Calculated properties

## thermal ALD of CoSi2 on Co/Si-terminated CoSi2(110) from Co2(CO)8, then SiH2Cl2, doses: 10 Pa for 2 s then 100 Pa for 10 s, with 5 s purges
a mean-field microkinetic model on r2SCAN+rVV10//rev-vdW-DF2 (worse than guessing on published processes) results
remark: this model missed its lab check; growth from the precursor alone may be false; the model has no sink for the precursor's carbon, so any that stays limits growth; some by-products' volatility is assumed; saturation is unsure, as dense layers rebuild the surface; no growth of CoSi2; that may be false, as this functional puts deposition too far uphill
net growth per cycle (GPC) of Co at 100 °C: 0.0089 atoms/nm²
net growth per cycle (GPC) of Si at 100 °C: 0.00 atoms/nm²